DFT (PBE) gives magnesium germanium nitride (R3m) (remark: doubtful) a direction-averaged hole mass m_h (harmonic mean) of 0.510 m_0.